Computed values

- hexagonal ZnMgSe2 (P63mc), +1.2% biaxial strain in the (0001) plane: HSE06@PBE theoretical band gap 2.35 eV
- cubic perovskite BiKO3: LDA Poisson's ratio (Hill average) 0.193, longitudinal speed of sound in a polycrystal 5.364 km/s, transverse speed of sound in a polycrystal 3.307 km/s, elastic Debye temperature 442.1 K
- monoclinic PbNa2O2 (C2/c): MACE-MPA-0 (machine-learned potential) lowest optical phonon at the zone centre (negative if imaginary) -90.55 cm⁻¹
- rhombohedral NbSnCrO6 (R3): PBE+U formation energy -2.21 eV per atom